Simulation summary

| formula | case | functional | remark | result |
|---|---|---|---|---|
| AlH(CH3)2Cl adsorbed on Al/Ni-terminated NiAl(110) | - | r2SCAN+rVV10//rev-vdW-DF2 | the same calculation in rev-vdW-DF2 missed its lab check; some starts fell apart, so it may be short-lived | E_f (vs. Al(s), CH4(g), HCl(g), H2(g)) -0.62 eV |
| perovskite cell of 8 SrTiO3 units with co-substitution of 2 Sr by Y and 2 Ti by Al | single stress-free SQS, space group P1, pseudocubic axes a ≤ b ≤ c, single-domain response at 0 K and constant strain | LDA | the same calculation in r2SCAN+rVV10 missed its lab check; the cell is polar, so this may be a frozen ferroelectric's response; omits the quantum motion that keeps real SrTiO3 non-polar | mean static dielectric constant ε0 69.8; static κ along the a axis 76.5; static εr along b 65.8; static dielectric tensor component εcc 67.2 |
| formation of MoO2(NH2)* and HBr* from MoO2(HBr)(NH2)* on the Mo/N-terminated (001) facet of β-phase Mo2N | - | rev-vdW-DF2 | this method missed its lab check; only an estimate, as no saddle converged; further bonds break past the saddle | forward barrier Ea,fwd, referenced to the adsorbed reactant 0.17 eV |
| AlSb (aluminum antimonide) | In_{Al} center, chemical potentials referenced to the elemental phases | HSE06 | not checked against measurements | formation energy with the Fermi level at midgap 0.21 eV; favored charge state for the Fermi level at the gap center 0.00 e; defect formation energy at the valence band maximum (q = 0) 0.21 eV |